{"formula": "a-SiO2 on a-InGaZnO4", "case": "O atom (bonded to 1 Ga at 1.82 Å and 2 Zn at 2.00 to 2.05 Å; 2.6 Å from the defect's centre; 6.8 Å into the amorphous InGaZnO4 from the interface) at W on Ga's site with added H (charge +3; spin moment 1 μB; 6.8 Å into the amorphous InGaZnO4 from the interface) in a stack", "xc": "hybrid DFT (HSE06)", "remark": "one small model of the interface; includes a wider rearrangement of the stack; an unsure alignment", "intrinsic-atomic-orbital (IAO) charge of O (ground state) [e]": -1.06}
{"formula": "amorphous HfO2 on amorphous SiO2", "case": "added O atom (bonded to 4 Hf at 2.02 to 2.59 Å; 2.8 Å into the amorphous HfO2 from the interface) at interstitial O (charge -2; 2.8 Å into the amorphous HfO2 from the interface) in a stack", "xc": "hybrid DFT (HSE06)", "remark": "one small model of the interface; includes a wider rearrangement of the stack; atoms move off their sites", "intrinsic-atomic-orbital (IAO) charge of O (ground state) [e]": -0.82}